bare Co(0001), surface Co atom (bonded to 9 Co, and to In of the adsorbate; level with the adsorbate-free surface's top heavy atom; one of 3 alike) beside reacted InMe3 (split into CH3In (on Co) and 2 × CH3 (on Co)), coverage 1.19 per nm² by PBEsol ΔSCF on r²SCAN+rVV10 geometries (remark: its lab check passed, but had no case like this; its calibration, in a metal, may not carry over; other products may be lower; about the mean of a spin-split line) -> E_B(Co 2p3/2) (E_F = 0, calibrated to one experimental line) 778.15 eV
bare CoSi2(111), ending in a Si-Co-Si trilayer, surface Co atom (bonded to 7 Si, and to C of the adsorbate; 0.5 Å below the adsorbate-free surface's top heavy atom) beside intact adsorbed acetylacetone (enol), coverage 0.91 per nm² by r²SCAN ΔSCF on r²SCAN+rVV10 geometries (remark: its lab check passed, but had no case like this; its calibration, in a metal, may not carry over) -> E_B(Co 2p3/2) (E_F = 0, calibrated to one experimental line) 778.54 eV